Computed values

crystal  space group  case  theory  calculated band-gap energy [eV]
cubic Ca-Cu-Cd compound CaCu₄Cd  F4̄3m, No. 216  on the lattice of CaCu4In  HSE06  0.0
tetragonal BaCu₂AsP  I4mm, No. 107  -  r2SCAN  0.0